DFT results

[r2SCAN+rVV10 in VASP] H₂Se/α-Al₂O₃(0001) adsorption system, fluorinated surface with 15.3 bridging fluorine atoms/nm², coverage 0.73 per nm², intact (remark: not checked against measurements): adsorption energy (negative if bound) = -0.15 eV
[ωB97M-V//r2SCAN+rVV10] SiH₄/rutile SnO₂(110), hydroxylated (terminal OH: 4.7 nm⁻², bridging OH: 4.7 nm⁻²), coverage 0.78 per nm², intact (remark: not checked against measurements; depends on the slab's thickness): adsorption energy (negative if bound) = -0.27 eV
[RPBE-D3//r2SCAN+rVV10] Ti(OiPr)4 adsorbed on bare bixbyite In2O3(111), coverage 0.56 per nm², intact (remark: not checked against measurements): adsorption energy (negative if bound) = -2.12 eV
[rev-vdW-DF2//r2SCAN+rVV10] AlEt3 adsorbed on bare Si(100), with buckled dimers (p(2×2)), coverage 0.85 per nm², intact (remark: the same calculation in r2SCAN+rVV10 missed its lab check; counts from the monomer, though the vapour can be largely dimers; at best metastable, as a reacted form is lower in r2SCAN+rVV10): adsorption energy (negative if bound) = -1.37 eV
[r2SCAN+rVV10] benzene adsorbed on bare CoSi2(111), ending in a Si-Co-Si trilayer, coverage 0.91 per nm², intact (remark: not checked against measurements): adsorption energy (negative if bound) = -1.05 eV
[rev-vdW-DF2] MoOCl₄/Rh(111), clean surface, coverage 1.01 per nm², intact (remark: the same calculation in r2SCAN+rVV10 missed its lab check; at best metastable, as a reacted form is lower in r2SCAN+rVV10): adsorption energy (negative if bound) = -3.16 eV
[RPBE-D3//r2SCAN+rVV10] SiH₄ on anatase TiO₂(101) fluorinated to 5.2 nm⁻² terminal F plus 5.2 nm⁻² bridging F, coverage 0.86 per nm², intact (remark: not checked against measurements): adsorption energy (negative if bound) = -0.20 eV
[vdW-DF2] HfCl4 adsorbed on bare ZrN(100), coverage 0.73 per nm², intact (remark: the same calculation in r2SCAN+rVV10 missed its lab check): adsorption energy (negative if bound) = -3.72 eV
[r2SCAN+rVV10] SiMe2(NMe2)2 adsorbed on bare RuAl(110), coverage 1.00 per nm², intact (remark: this method missed its lab check): adsorption energy (negative if bound) = -1.58 eV
[rev-vdW-DF2] adsorbed N atom on the bare (111) surface of aluminum, coverage 0.91 per nm² (remark: the same calculation in r2SCAN+rVV10 missed its lab check): adsorption energy (negative if bound) = -6.62 eV, adsorption energy (against half a free N2 molecule) = -1.46 eV
[rev-vdW-DF2] HCN adsorbed on the (111) facet of NiSi₂ with Si as the terminating layer (remark: this method missed its lab check): adsorption energy (negative if bound) = -0.84 eV, formation energy (against CH4(g), NH3(g) and H2(g)) = 2.38 eV
[r2SCAN+rVV10//rev-vdW-DF2] CoCp(CO)2 adsorbed on Co(0001) (remark: the same calculation in rev-vdW-DF2 missed its lab check; its magnetic state may differ from rev-vdW-DF2's): adsorption energy (negative if bound) = -2.70 eV, formation energy (against Co(s), CH4(g), H2O(g) and H2(g)) = 8.52 eV